First-principles data

* TiPtGe in P-6m2, hexagonal: DFT (r2SCAN) average volume per atom 15.3 Å³ per atom
* Mg2AsH in R-3m: DFT (LDA) (remark: doubtful: the cell is unstable against strain in DFT) elastic tensor component C11 86.80 GPa, elastic tensor component C12 66.34 GPa, elastic tensor component C13 56.13 GPa, elastic tensor component C33 69.19 GPa, elastic tensor component C44 64.00 GPa
* SrMgCd5 in I-4m2: DFT-PBEsol room-temperature resistivity 12.5 micro-ohm cm
* AgCr2BiBr8 in I422, tetragonal: DFT (r2SCAN) (remark: not the ground state) formation energy -0.87 eV atom⁻¹
* CaAg2O4 in I41/a, tetragonal: BEEF-vdW calculated minimum direct band gap 1.017 eV
* ZnTe, -1% biaxial strain in the (001) plane: DD-RSH-CAM calculated minimum direct band gap 2.631 eV [experimental value: unstrained ZnTe (F-43m): band gap 2.2 eV (approximate)]
* ScHf5 in P-62m, hexagonal: PET-OMAD-S (machine-learned potential) max. Γ phonon freq. (computed cell) 199.6 cm^-1
* Nb4CN3 in Pmm2, orthorhombic: MACE-MPA-0 (machine-learned potential) (remark: without LO-TO splitting) ω_max(Γ) 580 cm^-1
* ordered Bi2Te0.5Se2.5 in Cm, monoclinic: rVV10 average volume per atom 31.0 Å³ per atom
* chalcopyrite ZnSiAs2 in I-42d: DFT-PBEsol (remark: without LO-TO splitting) ω_max(Γ) 390 cm^-1
* Ti2N in Pmmn, orthorhombic: HSEsol density of states within about 0.2 eV of the Fermi energy 0.502 states/eV per atom
* InAl4As3Sb2 in Imm2: WC direction-averaged hole mass mh (harmonic mean) 0.170 mₑ
* AgLaTiO4 in P4/nmm, tetragonal: CAM-B3LYP calculated energy band gap 5.60 eV
* V2W3C5 in Amm2: DFT (r2SCAN) density of states within about 0.2 eV of the Fermi energy 0.592 states/eV per atom
* Ag2CuSbTe4 in I-42m, tetragonal: DFT-PBEsol density of states within about 0.2 eV of the Fermi energy 0.450 states/eV per atom, shear modulus (VRH average) 10.83 GPa, aggregate Young's modulus Y (VRH) 30.34 GPa, elastic tensor component C11 61.50 GPa, elastic tensor component C12 44.98 GPa, elastic tensor component C13 45.85 GPa
* Ge3Si11 in I-4m2, tetragonal: SOGGA direction-averaged hole mass mh (harmonic mean) 0.194 mₑ
* BaAu3Si in Pm-3m, cubic: hybrid DFT (HSE06) (remark: doubtful: it includes the strain energy of another functional's geometry) total energy with respect to the I4mm structure 59.07 meV/atom
* Hf2MoPd in P4/mmm, tetragonal: rev-vdW-DF2 density of states within about 0.2 eV of the Fermi energy 0.667 states/eV per atom, mean Fermi speed 4.092 10⁵ m/s
* Pb2Ge3S2Se3 in R3m, rhombohedral, at 0.5 GPa: DFT (r2SCAN) (remark: without LO-TO splitting) ω_max(Γ) 244 cm^-1
* Mo3Cu in Pm-3n, cubic: PBEsol+DMFT highest long-lived on-site d-electron moment in the paramagnetic (PM) phase 0.066 μ_B, largest instantaneous d-electron local moment 1.765 μ_B, quasi-particle mass in units of the bare band mass 1.112
* TaWV2Ge2 in P4mm, tetragonal: PET-MAD-S 1.6 (machine-learned potential) frequency of the lowest Γ-point optical mode (negative values denote imaginary frequencies) 84.93 cm^-1
* Sc2S2Te in R3m, rhombohedral: vdW-DF2 formation energy -1.76 eV atom⁻¹
* LaNi3Rh2 in Cmmm, orthorhombic: r2SCAN+rVV10 calculated energy band gap 0.00 eV
* HfZrTiN3 in P-3m1, trigonal: PET-OMAD-S (machine-learned potential) formation energy -1.94 eV atom⁻¹
* CN in Pnnm, orthorhombic, -0.5% biaxial strain in the (010) plane: DFT-PBEsol frequency of the lowest Γ-point optical mode (negative values denote imaginary frequencies) 298.7 cm^-1, directionally averaged lattice thermal conductivity κL at 300 K 497.9 W m-1 K-1, orientation-averaged phonon thermal conductivity at 300 K for isotopically pure material 508.2 W m-1 K-1
* layered LiCrO2: optB86b-vdW net spin moment 0.75 μB per atom
* ScSb3Se2Te4 in R3m, rhombohedral: rVV10 average volume per atom 31.2 Å³ per atom
* LiYRhP in F-43m, cubic: PBEsol+DMFT highest long-lived on-site d-electron moment in the paramagnetic (PM) phase 0.000 μ_B, largest instantaneous d-electron local moment 1.154 μ_B
* ordered Mg0.25Hg0.75S0.25Se0.5Te0.25 in Cm, monoclinic: DFT-PBEsol average volume per atom 28.6 Å³ per atom
* SrCaIn4O8 in F-43m: DFT-PBEsol polycrystalline Poisson's ratio ν (Hill average) 0.377, polycrystalline longitudinal sound velocity 5.468 km s⁻¹, shear sound speed (polycrystalline) 2.429 km s⁻¹, Debye temperature ΘD from the average sound velocity 333.4 K
* In3Ga3AlAs7 in R3m: DFT (r2SCAN) frequency of the lowest Γ-point optical mode (negative values denote imaginary frequencies) 28.91 cm^-1
* TiMo2SiC4 in P3m1, trigonal: hybrid DFT (HSE06) K0 212 GPa